{"formula": "Si(100)(2×1)-H, one H atop each dimer atom", "case": "etch step Cl2(g) → Cl (on a further Si) + Cl (on the site's own Si and its neighbour Si), with the surface's Si-Si (the named bond) parted (the first reaction of Cl2 near the Si-Si dimer bond of (*Si)2(*SiH)SiCl), 1.18 nm² surface cell", "xc": "r2SCAN+rVV10", "ZPE correction to the activation energy from the adsorbed state [eV]": -0.02, "ΔZPE‡ (separated reactants → TS) [eV]": 0.00, "zero-point energy change upon adsorption prior to reaction [eV]": 0.02, "reaction ZPE change, ΔZPE_rxn (product minus separated reactants) [eV]": 0.04}
{"formula": "silanol-terminated SiO2(101) in the α-cristobalite structure, αOH = 4.9 OH/nm² (single silanols only)", "case": "reaction O-Zr(NEtMe)3* + NH3 → O-Zr(NH2)(NEtMe)2* + HNEtMe (co-reactant's ligand exchange; following O-H* + Zr(NEtMe)4 → O-Zr(NEtMe)3* + HNEtMe; the grafted Zr is bonded to one O and one OH of the surface), 1.63 nm² surface cell", "xc": "r2SCAN+rVV10", "ZPE correction to the activation barrier, relative to the adsorbed state [eV]": -0.02, "difference in zero-point energy between the transition state and the separated reactants [eV]": 0.04, "ZPE shift of the initial-state adsorption energy (before reaction) [eV]": 0.06, "zero-point vibrational contribution to the energy of reaction, from isolated reactants to isolated products [eV]": 0.05}
{"formula": "(001)-oriented silicon substrate with a clean 2×1 germanium cap three atomic layers thick", "case": "reaction SiHCl3(g) → SiHCl2* + Cl* (dissociative adsorption; the two halves go to the two atoms of one dimer) at whichever two nearby dimer atoms give the lowest path (bare Ge and bare Ge), 2.36 nm² surface cell", "xc": "r2SCAN+rVV10", "ZPE correction to the activation barrier, relative to the adsorbed state [eV]": -0.02, "difference in zero-point energy between the transition state and the separated reactants [eV]": -0.01, "ZPE shift of the initial-state adsorption energy (before reaction) [eV]": 0.01, "difference in zero-point energy between the product and the separated reactants (product minus reactants) [eV]": 0.01}